| Crystal | Space group | System | Functional | Remark | Result |
|---|---|---|---|---|---|
| PdGeSi | I4mm | - | vdW-DF-cx | - | DOS within ~0.2 eV of EF 0.478 states/eV per atom; average electron speed at the Fermi level 8.164 10⁵ m/s |
| Ti₃MoIr₂ | Cmmm | (001) biaxial strain, ε∥ = +1%, ε⊥ = 0 | r2SCAN+SOC | - | DOS within ~0.2 eV of EF 0.359 states/eV per atom; energy relative to the unstrained structure 4.775 meV/atom; mean in-plane stress (negative in compression) 5.076 GPa |
| LaSc₂N | R-3m | constrained to the YSc₂N lattice | DFT-PBEsol | - | DOS within ~0.2 eV of EF 1.130 states/eV per atom; average electron speed at the Fermi level 2.664 10⁵ m/s; free-carrier plasma energy averaged over all directions 4.318 eV; in-plane Drude plasma frequency 4.867 eV; ħω_p,c 2.928 eV; ρ × λ (directional average) 10.00 10⁻¹⁶ Ω m² |
| CaCuF₆ | R-3 | (0001)-plane biaxial strain: -1.6% | WC | doubtful: the average over energy may be far from the value at the Fermi level itself, and can even change the other way | DOS within ~0.2 eV of EF 0.634 states/eV per atom |
| Ag₈Al | I4/mmm | - | DFT-HSE06 | - | DOS within ~0.2 eV of EF 0.236 states/eV per atom |
| C40 TaGe₂ | - | - | DFT-PBEsol | - | DOS within ~0.2 eV of EF 0.365 states/eV per atom |
| AgYSn₂ | P4/mmm | constrained to the MgYSn₂ lattice | SCAN | - | DOS within ~0.2 eV of EF 0.443 states/eV per atom |
| Ta₂Si | I4/mcm | (110) biaxial strain, ε∥ = +2.4%, ε⊥ = 0 | DFT-r2SCAN | - | DOS within ~0.2 eV of EF 0.518 states/eV per atom; energy relative to the unstrained structure 29.22 meV/atom; mean in-plane stress (negative in compression) 11.40 GPa |